{"formula": "CH2CH2I adsorbed on Mo(110) precovered with 2.7 CH2CHCH2 per nm²", "case": "1.12 nm² cell", "xc": "RPBE//rev-vdW-DF2", "remark": "the same calculation in rev-vdW-DF2 missed its lab check on clean surfaces; an adsorbed state may be short-lived", "change in adsorption energy relative to the clean surface (positive = weaker binding) [eV]": 0.21}
{"formula": "gaseous Mo(NCMe)", "case": "name: (acetonitrile)molybdenum", "xc": "ωB97X-D3(BJ)", "Mo–N separation [Å]": 2.003}
{"formula": "removal of OH from gaseous TiF2(OH)2 to leave TiF2(OH)", "xc": "ωB97M-V//ωB97X-D3(BJ)", "remark": "not checked against measurements", "bond strength (BDE, 0 K) [eV]": 4.39}
{"formula": "cluster of 5 Co atoms on the bare TiC(100) surface", "case": "most favorable adsorption geometry found, cluster unreacted with the surface", "xc": "RPBE", "remark": "the same calculation in r2SCAN+rVV10 missed its lab check; rests on an intact structure that is metastable against reacting with the surface", "energy gain per atom on clustering of isolated adatoms (positive if clustering is favourable) [eV]": 0.88, "energy to remove one atom from the cluster as an isolated adatom [eV]": 1.03, "formation energy per atom with respect to bulk metal [eV]": 0.90, "per-atom atomization energy of the supported cluster, to free atoms and the bare surface [eV]": 3.45, "E_3 + E_2 − EN (adsorbed clusters, N the total number of atoms) [eV]": 1.89}
{"formula": "C2H6 on Al/Sc-terminated Al3Sc(111)", "xc": "detailed balance with unit sticking on rev-vdW-DF2", "remark": "this method missed its lab check on binding energies", "log₁₀ of the desorption rate coefficient in s⁻¹ at 200 °C": 11.6, "log₁₀ of the desorption rate coefficient in s⁻¹ at 300 °C": 12.0, "log₁₀ of the desorption rate coefficient in s⁻¹ at 400 °C": 12.2}
{"formula": "transition state for the oxidative addition reaction Ir(CH2CHCH2)(CO)3 + HCl → IrH(CH2CHCH2)Cl(CO)3 in the gas phase", "case": "singlet pathway", "xc": "ωB97X-D3(BJ)", "imaginary-mode wavenumber (magnitude) [cm-1]": 707, "sum of Hirshfeld atomic charges Σq over the fragment from reactant 1 [e]": 0.06}
{"formula": "a-Al2O3 with a surface OH coverage of 7.2 per nm²", "case": "reaction Mo(CO)6 → Mo(CO)5* + CO at a full inhibitor layer of isopropanol (bound by iPrOH + OH* → C3H7O* + H2O; 3.6 per nm²), less one molecule per cell,, slab cell with a surface area of 1.11 nm²", "xc": "HSE06-D3(BJ)//r²SCAN+rVV10", "remark": "not checked against measurements; one patch of a glass that a learned potential made; the slab has a lower form", "energy of the transition state with respect to the separated reactants [eV]": 0.92, "activation barrier from the adsorbed state [eV]": 1.61, "reaction energy to the adsorbed products, relative to the separated reactants [eV]": 0.49, "net reaction energy with reactants and products at infinite separation [eV]": 0.57}
{"formula": "O-loss channel forming MoCl⁻ in DEA to gaseous MoOCl", "xc": "ωB97M-V//ωB97X-D3(BJ)", "remark": "not checked against measurements; a ground state's spin is unsure", "thermodynamic energy threshold E_thr at 0 K [eV]": 4.93}